Computed values

When Ba2AuSb (Fm-3m, no. 225) is calculated with r2SCAN, the lattice constant a is 8.265 Å, the density is 6.980 g/cm³, the mean distance to the nearest neighbour is 3.579 Å and the shortest distance from Au to another atom is 3.579 Å.

When Y2ScInN4 (P4/mmm, no. 123) ((001) biaxial strain, ε = -1.5%) is calculated with r2SCAN, the volume is 13.2 Å³/atom.

We ran TM on V2PdN (R-3m, no. 166) and found that its volume is 11.6 Å³/atom.

When MoRuRhPt (Pmmm, no. 47) is calculated with HSE06, the density of states within about 0.2 eV of the Fermi level is 0.648 states/eV per atom and the mean Fermi velocity is 5.091 10⁵ m/s.